{"formula": "tetragonal InSc2YN", "sg": "#123", "xc": "PET-MAD-S 1.6 (machine-learned potential)", "average volume per atom [A^3/atom]": 19}
{"formula": "orthorhombic Li2NaS9", "sg": "#44", "xc": "hybrid DFT (HSE06)", "average volume per atom [A^3/atom]": 21}